Calculated properties

compound	symmetry	case	functional	calculated energy gap [eV]	experiment
MgZr$_{2}$In	#139	-	r2SCAN-L	0.00	-
Sc$_{4}$RuPd$_{3}$	#123	-	hybrid DFT (HSE06)	0.00	-
AuCu$_{3}$	#139	-	hybrid DFT (HSE06)	0.00	AuCu3 (Fm-3m): band gap = 0 eV (a metal, no gap)
ScBi$_{2}$SbTe$_{6}$	#6	2D sheet, 1 layer thick	r2SCAN+D3(BJ)	1.09	-
LiAgCuPS$_{4}$	#39	-	SCAN+rVV10	2.07	-
(001) Ni$_{3}$P surface	#63	13.1 Å thick film	HISS	0.00	bulk Ni3P (I-4): band gap = 0 eV (a metal, no gap)
(110) GaInAs$_{2}$ surface	#26	7.2 Å thick film	sX-LDA	1.37	Ga0.5In0.5As (alloy): band gap = 0.8 eV (polycrystal, 100 K, direct, n = 5e16 to 2.5e18 cm-3, photoconductivity)
NiCu$_{3}$Al	#160	-	DFT (PBEsol)	0.00	-
Sr2AuSb	Fm-3m	(110) surface, 13.7 Å film	HLE17	0.68	-
Zr2IrPtCu2Al2	P-4m2	-	hybrid DFT (HSE06)	0.00	-
(010) EuIrSn$_{2}$ surface	#63	11.0 Å thick film	HISS	0.00	-
(100) CoPSe surface	#14	16.6 Å thick film	hybrid DFT (HSE06)	0.93	-
WMoGeSi3	Cmcm	(010) surface, 7.9 Å film	hybrid DFT (HSE06)	0.00	-
(100) SrHN surface	#63	12.9 Å thick film	HISS	2.13	-
MgLaSn	#139	-	HISS	0.00	-
(100) AgInGeO$_{4}$ surface	#82	8.1 Å thick film	DFT (PBEsol)	0.95	-